First-principles data

r²SCAN+D3(BJ)-ATM gives tetragonal Mg-Ti-Au compound Mg2TiAu3(101) surface in No. 123 (9.1 Å thick film) (remark: doubtful: it includes the strain energy of another functional's geometry) a surface energy of 1.50 J/m².

r2SCAN gives a Li_{Ge} center in hexagonal Y5Ge3 (yttrium germanide) in No. 193 (dopant: Li, 8.33%) a density of states within about 0.4 eV of the Fermi level of 0.633 states/eV per atom.

HSE06 predicts that Lu4Se3S in Pm-3m has a density of states within about 0.4 eV of the Fermi level of 0.362 states/eV per atom and an energy of mixing from LuS and LuSe in the Fm-3m structure of 20.25 meV/atom.

HSE12 predicts that monoclinic Sr-Ga-Bi compound Sr4GaBi(110) surface in No. 15 (15.1 Å thick film) (remark: doubtful: a label or description may not fit the structure that was computed) has a density of states within about 0.2 eV of the Fermi level of 0.338 states/eV per atom.